Simulation summary

cubic carborundum in #216, Si-site N at a perfect (undissociated) screw dislocation, Burgers vector 1/2⟨110⟩, line along ⟨110⟩, core structure: glide set, reconstructed with a double period, one defect per 12.3 Å of line; dielectric-dependent r²SCAN hybrid on r²SCAN geometries (remark: the same calculation in r2SCAN missed its lab check in Si; the core shifts or is rebuilt, so it depends on the defects' spacing); defect–dislocation interaction energy at defect charge q = +1, with attraction counted as positive: 2.96 eV